Calculated properties

Q: What does r2SCAN+rVV10 give for wurtzite-structure ZnO with 66.7% of its cation sites occupied by Mg (zero stress, one Mg32Zn16O48 special quasirandom structure (SQS), single-domain) (remark: this method missed its lab check)?
A: The piezoelectric modulus d33 is 21.8 pm/V, the piezoelectric modulus d31 is -9.2 pm/V, the piezoelectric modulus d15 is -8.5 pm/V and the effective piezoelectric coefficient d33,f of a clamped film along c is 10.13 pm/V.

Q: What does RPBE on r2SCAN+rVV10 geometries give for one Nb atom on free-standing pristine monolayer GaS (remark: not checked against measurements; the top is a crossing of two electronic states; a trap on the path costs more to leave; the highest hop lies on one face, not in the crossing)?
A: The penetration barrier through the sheet from the landing site is 0.15 eV.

Q: What does PBEsol on HSE06 geometries give for an O vacancy with added 2 H (charge +4; 1.6 Å into the amorphous Al2O3 from the interface; nearest its centre are O at 1.3 Å, H at 1.4 Å and O at 1.8 Å) in a stack of amorphous InGaZn4O7 with an amorphous Al2O3 overlayer (remark: atoms' shifts narrowly missed their lab check; one small model of the interface; includes a wider rearrangement of the stack; atoms move off their sites; the passivant doesn't stay bonded at the defect)?
A: The defect-induced Al 2p BE shift in the initial-state approximation (one atom, 2.8 Å from the defect center) is 0.70 eV, the defect-induced O 1s BE shift in the initial-state approximation (one atom, 2.8 Å from the defect center) is 1.71 eV, the initial-state O 1s BE shift due to the defect for the atom with the lower of 2 distinct values 3.0 Å from its center is 0.61 eV, the initial-state contribution to the defect-induced O 1s binding-energy shift ΔEB of an individual atom 3.0 Å from the defect center (algebraically higher of 2 distinct shifts at that distance) is 1.23 eV, the defect-induced Al 2p BE shift in the initial-state approximation (one atom, 3.0 Å from the defect center) is 0.66 eV and the defect-induced Al 2p BE shift in the initial-state approximation (one atom, 3.1 Å from the defect center) is 0.91 eV.

Task: estimate the r2SCAN+rVV10 result for the reaction [CH3O3S]* + Ru(tmm)(CO)3 → [CH3O3S]Ru(tmm)(CO)2* + CO (Ru(tmm)(CO)3 = tricarbonyl(trimethylenemethane)ruthenium) at a full inhibitor layer of methanesulfonic acid (bound by MeSO3H → CH3SO3* + ½ H2; 5.7 per nm²) on bare Ru(0001) (1.57 nm² cell) (remark: not checked against measurements; a product has no bond to the surface, and might desorb).
Answer: ΔE_rxn (separated reactants → adsorbed products) 0.36 eV and overall reaction energy, separated reactants to separated products 0.48 eV

Q: What does B2GP-PLYP-D3(BJ)//ωB97X-D3(BJ) give for the gas-phase dissociative ionization e⁻ + GeH(NMe2)2 → Ge(NMe2)2 + H⁺ + 2 e⁻ (remark: not checked against measurements)?
A: The thermochemical threshold at 0 K is 14.82 eV.

Task: estimate the HSE06-D3(BJ)//r2SCAN+rVV10 result for the etch step (*O)3Si(OH) + HF(g) + H2O(g) → (*O)2SiF(OH) + *OH + H2O(g) (HF breaking the Si-O back bond, with H2O as the proton's relay) on α-cristobalite SiO2(101) with 4.9 single silanols per nm² (1.63 nm² cell) (remark: r2SCAN+rVV10 missed its lab check on barriers).
Answer: intrinsic activation energy (relative to the adsorbed reactant) 1.23 eV, transition-state energy relative to the separated reactants -0.06 eV and activation energy of the reverse reaction, measured from the adsorbed products 0.37 eV

Q: What does r2SCAN on r2SCAN+rVV10 geometries give for a C atom (bonded to O and 2 C, and to Rh of the surface; C-O 1.37 Å, C-C 1.47 to 1.52 Å, C-surface Rh 2.12 Å) of intact adsorbed hexafluoroacetylacetone (enol) on Rh(111) (clean surface) (coverage 1.01 × 10¹⁴ cm⁻²)?
A: The C Bader charge (ground state) is 0.60 e, the Bader atomic charge q(C) in the core-hole final state, hole charge counted is -0.44 e and the increase in the adsorbate's Bader electron population with the core hole (an overestimate of the charge transfer) is 0.88.

Task: estimate the HSE06 result for Re_Mo point defect in suspended monolayer 2H-MoS2 (remark: depends on the cell's size; such values missed their lab check).
Answer: (0/+1) thermodynamic transition level above the valence band edge 1.55 eV, (0/+1) thermodynamic transition level below the conduction band edge 0.67 eV and ε(+1/0) − E_vac -4.82 eV

Task: estimate the HSE06 (partly with r2SCAN force constants) + T-matrix and Boltzmann transport result for zinc-site arsenic in ZnO (zinc(II) oxide) (defects of charge +1 at 1×10²⁰ cm⁻³, no scattering by free electrons or holes, mean over crystal directions) (remark: the same calculation in r2SCAN missed its lab check on dopants that give free carriers; the defect's scattering is probably a little low).
Answer: lattice thermal conductivity suppression (1 − κL/κL,0) at 300 K 52 % and extra thermal resistivity at T = 300 K 20 m K/kW

Task: estimate the RPBE//rev-vdW-DF2 result for the reaction CH3N(CH3)CH2C(CH3)(O)O* + O* → CH3N(CH3)CHC(CH3)(O)O* + OH* on the Cu(111) surface.
Answer: Ea relative to separately adsorbed reactants 0.80 eV

Task: estimate the rev-vdW-DF2//r2SCAN+rVV10 result for clean anatase TiO2(101) with adsorbed SiI4 (coverage 0.86 per nm², reacted: split into SiI3 (on O and Ti) and I (on Ti), 1 I-Si bond opened) (remark: not checked against measurements; other products may be lower).
Answer: E_ads for reactive adsorption from the gas phase (negative if exothermic) -1.53 eV

Task: estimate the r2SCAN+rVV10//rev-vdW-DF2 result for scission of surface-bound Al(CH2CHCH2)(CH3)2 into surface-bound Al(CH2CHCH2)(CH3) and CH3 on the Al/Ir termination of IrAl(110) (remark: this method puts whole depositions too far uphill).
Answer: reaction energy at infinite separation of the adsorbed species -0.16 eV

Q: What does HSE06 on r2SCAN geometries give for a Zn atom (neighbours O at 1.87, 1.94 and 2.00 Å; nearest metal In at 2.96 Å; 2.36 Å from the defect) at an O vacancy holding one H (charge 0; as H on metal; the missing O was bonded to 3 In; nearest metals In at 1.7 Å, Zn at 2.4 Å, In at 2.5 Å, Zn at 2.5 Å and Zn at 3.2 Å) in amorphous In-Zn mixed oxide with a molar In-to-Zn ratio of 2:1 (remark: a learned potential made the glass; the structure isn't a minimum in HSE06; it may ionize in a larger cell; this form is never the stable one in HSE06)?
A: The s-orbital spin population in the atom's PAW sphere is -0.002 electrons, the np↑ − np↓ within the atomic PAW sphere is 0.010 electrons and the local d spin magnetization in the PAW sphere is 0.016 electrons.

Task: estimate the ωB97M-V//ωB97X-D3(BJ) result for gaseous SeH(iPr) (name: hydrido(isopropyl)selenium) (remark: not checked against measurements; the ion is at best metastable).
Answer: adiabatic EA (anion relaxes to weakly associated fragments) -0.24 eV

Q: What does r2SCAN+rVV10 give for SiMe3F adsorbed on TiN(111), with a full layer of NH in the places of the next N (1.08 intact molecules per nm²) (remark: an idealized termination)?
A: The minimum nonbonded H(ads)···H(surf) distance is 2.10 angstrom.

Q: What does r2SCAN with a full core hole give for an O atom (neighbours Ga at 1.92 Å (which has 4 O), In at 2.19 Å (5 O), In at 2.23 Å (5 O), Zn at 2.23 Å (4 O); 3.85 Å from the defect) at an O vacancy (charge 0; the missing O was bonded to 2 Ga and 1 Zn; nearest metals Ga at 2.1 Å, Ga at 2.4 Å, Zn at 2.6 Å, In at 3.6 Å and In at 3.6 Å) in low-density amorphous InGaZnO4 (4.75 g/cm³) (remark: such values missed their lab check; a learned potential made the glass)?
A: The O K-edge XANES onset shift (same atom, with defect minus without) is 0.11 eV and the shift in the center of gravity of the O K-edge absorption relative to the same atom without the defect is -0.01 eV.

Q: What does optB88-vdW//rev-vdW-DF2 give for Al(CH3CH(CH2)CH3)2(iPr-amd) adsorbed on Al/Ni-terminated NiAl(110) (iPr-amd: N,N'-diisopropylacetamidinate) (remark: the same calculation in rev-vdW-DF2 missed its lab check on binding energies)?
A: The harmonic Gibbs free energy of adsorption at 10 Pa and 200 °C is 0.14 eV, the harmonic Gibbs free energy of adsorption at 10 Pa and 300 °C is 0.45 eV and the harmonic Gibbs free energy of adsorption at 10 Pa and 400 °C is 0.75 eV.

Task: estimate the RPBE ΔSCF on r2SCAN+rVV10 geometries result for an O atom (in C6H15O3Si; bonded to C and Si) of reacted Si(OEt)4 (split into C6H15O3Si (on W) and C2H5O (on W)) on bare W(110) (coverage 0.88 per nm²) (remark: not checked against measurements; other products may be lower).
Answer: core-level O 1s binding-energy shift (relative to O bonded to C and Si in gaseous Si(OEt)4, after adding the adsorbate-free surface's work function) -0.89 eV

Task: estimate the RPBE on rescaled PBEsol geometries result for a free-standing 0.8 nm thick (111) film of Co [Fm-3m] (4 atomic layers, 300 K, current along [10-1]) (remark: not checked against measurements; a lower magnetic state may have been missed).
Answer: Sharvin conductance per unit width 12.2 G₀/nm, conductance per unit cross-section in the ballistic limit 1.15 ×10¹⁵ S/m², per-area ballistic conductance ratio (G/A)/(G/A)_bulk 0.724, σ/σ_bulk (same constant τ) 0.878 and relative contribution of the majority spin channel to the total ballistic conductance 46 %

Task: estimate the transition-state theory on r2SCAN-D4//PBE0-D3(BJ) result for the gas-phase reaction Ru(thd)2(CO)2 + NH3 → Ru(NH2)(thd)(CO)2 + Hthd (thd: 2,2,6,6-tetramethyl-3,5-heptanedionato) (remark: not checked against measurements; the saddle lies below the separated products; the barrier from the reactants' complex may be much higher).
Answer: log10 of the reaction frequency per molecule (s⁻¹) in 100 Pa of co-reactant at 200 °C -13.3, log10 of the reaction frequency per molecule (s⁻¹) in 100 Pa of co-reactant at 300 °C -10.6 and log10 of the reaction frequency per molecule (s⁻¹) in 100 Pa of co-reactant at 400 °C -8.7

Q: What does r2SCAN with HSE06 band edges give for an interstitial molybdenum atom in zinc-blende boron nitride (remark: a lower state may be missing; not converged with the cell's size; less sure for a partly filled d or f shell; a charge may not be stable; the host's gap may be too narrow)?
A: The (-2/0) thermodynamic transition level above the valence band edge is 5.59 eV and the (-2/0) thermodynamic transition level below the conduction band edge is 0.20 eV.

Q: What does ωB97M-V/SMD//B3LYP-D4 give for the aqueous cleavage of the Hf-O bond of Hf(OH)3-OHf(OH)3 (a cluster model of HfO2) by H2O2 (keeping its O-O bond) (3 further explicit waters, etchant at 1 mol/L, a path on which the metal first binds the new group) (remark: this method missed its lab check; includes the metal's uptake of water; the metal may hold too few waters; forms with a further bridge, which can be much lower, were left out)?
A: The Gibbs free energy of the reactant complex relative to the separated reactants at 25 °C is -54.1 kJ mol⁻¹, the G_rel of the 1st TS (forming Hf–O bond, 25 °C, zero at separated reactants) is -41.6 kJ mol⁻¹, the free energy of intermediate 1 (bond not yet cleaved, new ligand other than water bound to the metal) at 25 °C with respect to the separated reactants is -75.7 kJ mol⁻¹, the relative Gibbs energy of TS2 (hydrogen transfer, 25 °C, separated reactants as zero) is -75.4 kJ mol⁻¹, the Gibbs energy of the 2nd intermediate with respect to the infinitely separated reactants at 25 °C (bond retained, new group other than water coordinated to the metal) is -85.9 kJ mol⁻¹ and the free energy of TS3 with respect to the isolated reactants at 25 °C for Hf–O bond formation with 2 hydrogen transfers is -59.7 kJ mol⁻¹.

Task: estimate the r2SCAN + T-matrix and Boltzmann transport result for Au on In's site in zinc-blende InP [F-43m] (neutral, 2 unpaired electrons, 1e20 defects/cm³, 300 K, relaxation-time approximation) (remark: this method missed its lab check; leaves out scattering by the defect's spin or reorientation; sensitive to a small gap between the defect's levels).
Answer: 50% accumulation frequency of the lattice thermal conductivity 1.8 THz and mean free path below which phonons carry 50% of the heat 100 nm

Task: estimate the r2SCAN+rVV10 result for the reaction Mo(CO)6 → Mo(CO)5* + CO on a-Ta2O5 slab with 4.7 surface OH per nm² (surface cell area 1.27 nm²) (remark: one patch of a glass that a learned potential made; the slab has a lower form).
Answer: dTS(Mo–O) of the bond formed in the reaction 2.70 angstrom, dTS(Mo–C) of the bond cleaved in the reaction 2.80 angstrom, lower bound on the imaginary frequency of the transition state 101 1/cm and ΔZPE‡ relative to the separated reactants -0.02 eV